Formula & Space group & System & Method & Remark & Result \\
\hline
monoclinic HfO2 & P21/c, monoclinic & S–Ta complex (S_O–Ta_Hf) & PBE0 & S_O–Ta_Hf(+5) may not be converged; the host may rearrange around S_O–Ta_Hf(+5); a level of S_O–Ta_Hf may be missing & Eb for S_O^{4+} + Ta_Hf^{+} -> (S_O–Ta_Hf)^{5+} (positive means attraction) -0.75 eV \\
α-quartz SiO2 & P3221, trigonal & B–C complex (B_Si–C_Si) & r2SCAN meta-GGA & - & Eb for B_Si^{0} + C_Si^{0} -> (B_Si–C_Si)^{0} (positive means attraction) 0.99 eV; Eb for B_Si^{-} + C_Si^{0} -> (B_Si–C_Si)^{-} (positive means attraction) -0.13 eV \\
HfZrO4 & Pc & La on Hf's site next to Ti on Hf's site, an ordered alloy & HSE06 hybrid DFT & - & Eb for La_Hf^{0} + Ti_Hf^{0} -> (La_Hf–Ti_Hf)^{0} (positive means attraction) 0.34 eV; Eb for La_Hf^{-} + Ti_Hf^{0} -> (La_Hf–Ti_Hf)^{-} (positive means attraction) 0.26 eV; Eb for La_Hf^{-} + Ti_Hf^{-} -> (La_Hf–Ti_Hf)^{2-} (positive means attraction) -0.05 eV; Eb for La_Hf^{-} + Ti_Hf^{2-} -> (La_Hf–Ti_Hf)^{3-} (positive means attraction) -0.19 eV \\
diamond cubic Si & Fd-3m, cubic & Ga–Zn complex (Ga_Si–Zn_Si) & r2SCAN meta-GGA & - & Eb for Ga_Si^{-} + Zn_Si^{+} -> (Ga_Si–Zn_Si)^{0} (positive means attraction) 0.88 eV; Eb for Ga_Si^{-} + Zn_Si^{0} -> (Ga_Si–Zn_Si)^{-} (positive means attraction) 0.69 eV \\
monoclinic ZrO2 & P21/c & Ca on Zr's site next to Sr on Zr's site & PBE0 & - & Eb for Ca_Zr^{2-} + Sr_Zr^{2-} -> (Ca_Zr–Sr_Zr)^{4-} (positive means attraction) -0.61 eV \\
4H-SiC & - & C–S complex (C_Si–S_C) & r2SCAN meta-GGA & C_Si–S_C can rearrange into a lower defect & Eb for C_Si^{0} + S_C^{+} -> (C_Si–S_C)^{+} (positive means attraction) 1.89 eV; Eb for C_Si^{0} + S_C^{0} -> (C_Si–S_C)^{0} (positive means attraction) 2.27 eV \\
θ-Al2O3 & C2/m, monoclinic & F–Mg complex (F_O–Mg_Al) & r2SCAN meta-GGA & - & Eb for F_O^{+} + Mg_Al^{-} -> (F_O–Mg_Al)^{0} (positive means attraction) 0.97 eV; Eb for F_O^{-} + Mg_Al^{-} -> (F_O–Mg_Al)^{2-} (positive means attraction) 0.26 eV \\
bixbyite In2O3 & Ia-3, cubic & C–Ge complex (C_O–Ge_In) & PBE0 & - & Eb for C_O^{2+} + Ge_In^{+} -> (C_O–Ge_In)^{3+} (positive means attraction) 1.02 eV \\
wurtzite GaN & P63mc, hexagonal & Ca–F complex (Ca_Ga–F_i) & HSE06 hybrid DFT & Ca_Ga–F_i(0) can rearrange into a lower defect; Ca_Ga–F_i can rearrange into a lower defect; F_i can rearrange into a lower defect & Eb for neutral pair from neutral constituents (positive means attraction) 1.26 eV \\
monoclinic Ga2O3 & - & Ge–vacancy complex (Ge_Ga–V_Ga) & HSE06 hybrid DFT & v_Ga can rearrange into a lower defect & Eb for Fermi energy at the conduction band edge (positive means attraction) 1.77 eV; Eb for neutral pair from neutral constituents (positive means attraction) 3.54 eV \\
tetragonal rutile SnO2 & - & Sb–H complex (Sb_Sn–H_i) & r2SCAN meta-GGA & - & Eb for Sb_Sn^{+} + H_i^{+} -> (Sb_Sn–H_i)^{2+} (positive means attraction) -0.36 eV \\
wurtzite AlN & P63mc & Hf on Al's site next to a vacancy of N & PBE0 & - & Eb for Hf_Al^{+} + V_N^{2+} -> (Hf_Al–V_N)^{3+} (positive means attraction) -0.83 eV; Eb for Hf_Al^{+} + V_N^{+} -> (Hf_Al–V_N)^{2+} (positive means attraction) -0.36 eV; Eb for Hf_Al^{+} + V_N^{0} -> (Hf_Al–V_N)^{+} (positive means attraction) 1.06 eV; Eb for Hf_Al^{+} + V_N^{-} -> (Hf_Al–V_N)^{0} (positive means attraction) 2.51 eV; Eb for Hf_Al^{0} + V_N^{-} -> (Hf_Al–V_N)^{-} (positive means attraction) 3.16 eV; Eb for Hf_Al^{0} + V_N^{2-} -> (Hf_Al–V_N)^{2-} (positive means attraction) 3.69 eV \\